Calculated properties

According to DD-RSH-CAM, a V_O center in monoclinic AgSnO5P (C2/c) (8f (0.18, 0.42, 0.9)) (remark: further charges may be stable) has a (2+/0) CTL above the VBM of 3.58 eV, a (2+/0) CTL below the CBM of 1.52 eV, a (0/2−) CTL above the VBM of 4.63 eV and a (0/2−) CTL below the CBM of 0.47 eV.

According to hybrid DFT (HSE06), a H_i center in wurtz-kesterite SnCdAg2S4 has a (+/−) CTL above the VBM of 1.42 eV and a (+/−) CTL below the CBM of 0.16 eV.

According to DD-RSH-CAM, a Nb_Te center in tellurite (TeO2) (remark: further charges may be stable) has a (+/−) CTL above the VBM of 2.93 eV and a (+/−) CTL below the CBM of 1.12 eV.

According to hybrid DFT (HSE06), Cl on O's site in wolframite-type GaTaO4 (P2/c) (site 4g at 0.23 0.11 0.92) (remark: further charges may be stable) has a (+/−) CTL above the VBM of 4.40 eV and a (+/−) CTL below the CBM of 0.78 eV.

At the r2SCAN with HSE06 band edges level, an O_i center in Ruddlesden-Popper ZrBa2O4 (I4/mmm) (remark: further charges may be stable) shows a (0/2−) CTL above the VBM of 2.46 eV and a (0/2−) CTL below the CBM of 2.14 eV.

According to hybrid DFT (HSE06), a H_i center in monoclinic PrLiO2 (P21/c) (remark: 4f levels left out) has a (+/−) CTL above the VBM of 3.28 eV and a (+/−) CTL below the CBM of 1.68 eV.

At the hybrid DFT (HSE06) level, a Se_In center in orthorhombic In2SrSe4 (Fddd) (32h site at (0.09, 0.0, 0.95)) shows a (0/−) CTL above the VBM of 1.14 eV, a (0/−) CTL below the CBM of 1.41 eV, a (−/3−) CTL above the VBM of 2.31 eV and a (−/3−) CTL below the CBM of 0.24 eV.

According to r2SCAN with HSE06 band edges, S on F's site in CsAu2F7 (C2/c) (site 4e at 0 0.68 0.25) has a (+/0) CTL above the VBM of 1.86 eV, a (+/0) CTL below the CBM of 2.15 eV, a (0/−) CTL above the VBM of 3.22 eV and a (0/−) CTL below the CBM of 0.79 eV.

According to hybrid DFT (HSE06), As on Ge's site in SrGeO3 (P-1) (site 2i at 0.24 0.2 0.86) has a (+/−) CTL above the VBM of 3.69 eV and a (+/−) CTL below the CBM of 1.56 eV.

At the r2SCAN with HSE06 band edges level, Mg on Na's site in NaZnPO4 (P21/c) (remark: further charges may be stable) shows a (+/0) CTL above the VBM of 4.94 eV and a (+/0) CTL below the CBM of 0.93 eV.

At the hybrid DFT (HSE06) level, a Vac_Te center in tetragonal VNbCu6Te8 (P-42m) (Wyckoff 4n, x = 0.25, y = 0.25, z = 0.37) (remark: further charges may be stable) shows a (+/0) CTL above the VBM of 0.82 eV and a (+/0) CTL below the CBM of 0.53 eV.

At the DD-RSH-CAM level, a V_S center in cubic ordered ZnSe0.75S0.25 (P-43m) shows a (2+/0) CTL above the VBM of 1.84 eV, a (2+/0) CTL below the CBM of 1.38 eV, a (0/−) CTL above the VBM of 2.85 eV, a (0/−) CTL below the CBM of 0.36 eV, a (−/2−) CTL above the VBM of 3.02 eV and a (−/2−) CTL below the CBM of 0.19 eV.

At the hybrid DFT (HSE06) level, a Sn_In center in monoclinic Ti2In2O7 (C2/m) shows a (+/−) CTL above the VBM of 4.06 eV and a (+/−) CTL below the CBM of 0.80 eV.

At the hybrid DFT (HSE06) level, the Cl_O-F_O complex in monoclinic ZrO2 (P21/c) shows a (0/2−) CTL above the VBM of 5.15 eV and a (0/2−) CTL below the CBM of 0.05 eV.

According to r2SCAN+rVV10 with HSE06 band edges, Cd vacancy in MgCd3S4 (P-43m) (remark: further charges may be stable) has a (4+/2+) CTL above the VBM of 0.00 eV, a (4+/2+) CTL below the CBM of 2.70 eV, a (−/2−) CTL above the VBM of 1.53 eV and a (−/2−) CTL below the CBM of 1.16 eV.

According to r2SCAN with HSE06 band edges, a V_N center in monoclinic SrSi7N10 (Pc) (on the 2a site, fractional coordinates 0.63, 0.13, 0.3) (remark: further charges may be stable) has a (3+/+) CTL above the VBM of 1.22 eV, a (3+/+) CTL below the CBM of 4.11 eV, a (+/0) CTL above the VBM of 2.97 eV, a (+/0) CTL below the CBM of 2.35 eV, a (0/−) CTL above the VBM of 3.24 eV and a (0/−) CTL below the CBM of 2.08 eV.

At the hybrid DFT (HSE06) level, a Ba_i center in 9R perovskite BaSiO3 (remark: further charges may be stable) shows a (2+/0) CTL above the VBM of 3.18 eV and a (2+/0) CTL below the CBM of 2.13 eV.

At the DFT (r2SCAN) level, the Mg_B-N_B complex in hexagonal BN shows a (2+/+) CTL above the VBM of -0.06 eV, a (+/0) CTL above the VBM of 1.45 eV and a (0/−) CTL above the VBM of 2.91 eV.

According to r2SCAN with HSE06 band edges, a neodymium-for-silver substitution in alpha-MgAgSb (4a (0, 0, 0.25)) (remark: further charges may be stable; 4f levels left out) has a (2+/+) CTL above the VBM of 0.21 eV and a (2+/+) CTL below the CBM of 0.09 eV.

According to DD-RSH-CAM, a H_i center in orthorhombic ordered Hf0.5Zr0.5O2 (Cmmm) (remark: further charges may be stable) has a (+/−) CTL above the VBM of 4.96 eV and a (+/−) CTL below the CBM of 1.49 eV.

At the r2SCAN with HSE06 band edges level, a F_O center in monoclinic Ca6K2Si4O15 (P2/c) (4g site at (0.29, 0.49, 0.99)) shows a (+/−) CTL above the VBM of 5.50 eV and a (+/−) CTL below the CBM of 1.16 eV.

According to hybrid DFT (HSE06), interstitial Ba in BaTi2O5 (Pnma) (remark: further charges may be stable) has a (2+/+) CTL above the VBM of 3.90 eV and a (2+/+) CTL below the CBM of 0.64 eV.

At the r2SCAN+rVV10 with HSE06 band edges level, N on S's site in PdGeS3 (C2/m) (site 4i at 0.13 0 0.97) shows a (0/−) CTL above the VBM of 0.94 eV and a (0/−) CTL below the CBM of 1.28 eV.

According to DD-RSH-CAM, a V_S center in monoclinic As2SeS2 (P21/c) (Wyck. 4e, frac. coords [0.37, 0.63, 0.38]) (remark: further charges may be stable) has a (2+/0) CTL above the VBM of 0.58 eV and a (2+/0) CTL below the CBM of 1.37 eV.